Calculated properties

With PBEsol on HSE06 geometries, we obtain for a nearest-neighbor Fe_Ga–S_O pair in β-Ga2O3 (charge 0, spin 5/2, on the O site with 3 Ga at a mean 1.91 Å and the Ga site with 6 O at a mean 2.00 Å, about C1 symmetry) a summed spin population Σρ(Fe) of 3.98 electrons, a summed spin population Σρ(Ga) of 0.08 electrons, a summed spin population Σρ(O) of 0.77 electrons and a summed spin population Σρ(S) of 0.17 electrons.
With hybrid DFT (HSE06), we obtain for Fe on Y's site in cubic Y2O3 (Ia-3) (charge 0, spin 5/2, on the Y site with 6 O at a mean 2.28 Å, about S6 symmetry) a summed spin population Σρ(Fe) of 4.33 electrons, a summed spin population Σρ(O) of 0.65 electrons and a summed spin population Σρ(Y) of 0.02 electrons.